Computed values

When RbMg₈Se₈Br (Imm2) is calculated with r2SCANh, the net moment is 0.00 μB/atom.